Calculated properties

Formula	Space group	Method	Energy at which direct absorption first reaches 1 per micrometre [eV]	Calculated E$_{onset}$ − E$_{g}$ [eV]	Energy at which direct absorption first reaches 10 per micrometre [eV]	589 nm absorption coefficient due to k-conserving transitions [per μm]	Theoretical maximum power conversion efficiency of a 0.5 μm thick solar cell from direct absorption [%]
CaCoP4O12	C2/c	r²SCAN+U shifted to the HSE06 gap	5.71	0.69	8.81	0.00	0.0
orthorhombic Li$_{4}$VB$_{2}$O$_{6}$	Pnnm, orthorhombic	r²SCAN+U shifted to the HSE06 gap	4.46	0.38	7.42	0.00	0.0
monoclinic C$_{6}$H$_{12}$N$_{2}$S$_{4}$	C2/m, monoclinic	r²SCAN+rVV10 shifted to the HSE06 gap	3.55	0.29	3.70	0.00	1.0
triclinic C$_{14}$H$_{10}$O$_{4}$Sn	P$\bar{1}$, triclinic	r²SCAN+rVV10 shifted to the HSE06 gap	3.03	0.02	3.20	0.00	4.1